B2 AlNi, with the lattice vectors of AlCu / PBEsol / mean nearest-neighbour distance: 2.555 Å / mean Ni-site bond distance (CN = 8): 2.555 Å
C, sheet, -1.2% in-plane biaxial strain / PBE / mean nearest-neighbour distance: 1.407 Å / thickness between the outermost atoms: 0.000 Å / d_min(C–first shell): 1.407 Å / longest center-to-vertex distance in the C coordination polyhedron: 1.407 Å
Hf1 S1 Te1, sheet, +1% in-plane biaxial strain / PBE / mean nearest-neighbour distance: 2.673 Å / thickness between the outermost atoms: 3.159 Å / d_min(Hf–first shell): 2.554 Å / longest center-to-vertex distance in the Hf coordination polyhedron: 2.554 Å
monoclinic Si8 Ta1 Ti3 [Cm], +3.6% uniaxial deformation along [010], cell otherwise fixed / PBEsol / mean nearest-neighbour distance: 2.530 Å / d_min(Ta–first shell): 2.633 Å / longest center-to-vertex distance in the Ta coordination polyhedron: 2.855 Å
trigonal Mo1 S1 Ta1 Te3 [P3m1], strained +0.75% in shear between [1-100] and [0001] / rev-vdW-DF2 / mean nearest-neighbour distance: 2.658 Å / d_min(S–first shell): 2.479 Å / longest center-to-vertex distance in the S coordination polyhedron: 2.482 Å
trigonal Bi1 Te1 [P-3m1], +1.6% biaxial (0001) strain at constant perpendicular cell length / PBE+D3(BJ) / mean nearest-neighbour distance: 3.123 Å / d_min(Te–first shell): 3.094 Å / longest center-to-vertex distance in the Te coordination polyhedron: 3.280 Å
Br1 P1 Pb1 Sr1, sheet, with the lattice vectors of SrPbPI / PBEsol / mean nearest-neighbour distance: 2.898 Å / thickness between the outermost atoms: 4.945 Å / mean Br-site bond distance (CN = 3): 2.986 Å
Hf2WTi2C5 [R3m], +2.25% uniaxial strain along [1-100], other dimensions held / PBEsol / mean nearest-neighbour distance: 2.204 Å / d_min(W–first shell): 2.183 Å / longest center-to-vertex distance in the W coordination polyhedron: 2.219 Å
β-pyrochlore CsOs2O6, +3% uniaxial deformation along [001], cell otherwise fixed / PBE / mean nearest-neighbour distance: 2.083 Å / d_min(Cs–first shell): 3.211 Å / longest center-to-vertex distance in the Cs coordination polyhedron: 3.317 Å
Ga4TeSeS2 [P3m1], -3% biaxial strain in the (0001) plane, other dimensions held / PBE+D3(BJ) / mean nearest-neighbour distance: 2.422 Å / d_min(Te–first shell): 2.578 Å / longest center-to-vertex distance in the Te coordination polyhedron: 2.578 Å
Hg4Se3S [P-43m], on the lattice of Cd4Se3S / r²SCAN / mean nearest-neighbour distance: 2.597 Å / mean Hg-site bond distance (CN = 4): 2.631 Å
AlGa2N3 [P-3m1], on the lattice of AlSc2N3 / PBE / mean nearest-neighbour distance: 2.177 Å / mean Ga-site bond distance (CN = 6): 2.212 Å
tetragonal Pb6 Se7 Sn1 [I4/mmm], +2% uniaxial deformation along [001], cell otherwise fixed / PBE / mean nearest-neighbour distance: 3.097 Å / d_min(Se–first shell): 3.090 Å / longest center-to-vertex distance in the Se coordination polyhedron: 3.218 Å
In2GaTe3, sheet, on the lattice of In2GaSe3 / PBEsol / mean nearest-neighbour distance: 2.652 Å / thickness between the outermost atoms: 6.163 Å / mean Te-site bond distance (CN = 3): 2.719 Å
trigonal Mg1 Pb2 Se2 Te1 [P-3m1], +2.4% uniaxial deformation along [0001], cell otherwise fixed / PBEsol / mean nearest-neighbour distance: 2.984 Å / d_min(Pb–first shell): 3.088 Å / longest center-to-vertex distance in the Pb coordination polyhedron: 3.195 Å
cubic Ag3 Zn1 [Pm-3m], with the lattice vectors of Pt3Zn / PBEsol / mean nearest-neighbour distance: 2.740 Å / mean Ag-site bond distance (CN = 12): 2.740 Å
Mg3CuCl8, sheet, -0.8% biaxial strain in its plane / PBE / mean nearest-neighbour distance: 2.456 Å / thickness between the outermost atoms: 2.814 Å / d_min(Mg–first shell): 2.480 Å / longest center-to-vertex distance in the Mg coordination polyhedron: 2.535 Å
defect chalcopyrite ZnGa2Se4, strained +2.25% in shear between [110] and [001] / PBEsol / mean nearest-neighbour distance: 2.432 Å / d_min(Ga–first shell): 2.426 Å / longest center-to-vertex distance in the Ga coordination polyhedron: 2.444 Å
trigonal Co2 Pt1 Rh1 [P3m1], with the lattice vectors of Ru2RhPt / PBEsol / mean nearest-neighbour distance: 2.617 Å / mean Co-site bond distance (CN = 12): 2.652 Å
trigonal C2 Pb1 Si1 [P3m1], -1.5% biaxial (10-10) strain at constant perpendicular cell length / PBE / mean nearest-neighbour distance: 1.967 Å / d_min(Pb–first shell): 2.176 Å / longest center-to-vertex distance in the Pb coordination polyhedron: 2.287 Å
tetragonal B2 Hf1 Ta1 [P4/mmm], with the lattice vectors of HfTaC2 / r²SCAN / mean nearest-neighbour distance: 2.267 Å / mean B-site bond distance (CN = 6): 2.271 Å
tetragonal Cd1 Cu4 S8 Sn2 Zn1 [P-42m], +1% biaxial (001) strain at constant perpendicular cell length / PBEsol / mean nearest-neighbour distance: 2.334 Å / d_min(Sn–first shell): 2.459 Å / longest center-to-vertex distance in the Sn coordination polyhedron: 2.460 Å
O3-LiNiO2, +1.6% biaxial (0001) strain at constant perpendicular cell length / PBEsol / mean nearest-neighbour distance: 2.002 Å / d_min(Ni–first shell): 1.959 Å / longest center-to-vertex distance in the Ni coordination polyhedron: 1.959 Å
rhombohedral Ca1 Cr4 O8 [R-3m], with the lattice vectors of CaV4O8 / PBEsol / mean nearest-neighbour distance: 1.955 Å / mean Cr-site bond distance (CN = 6): 1.927 Å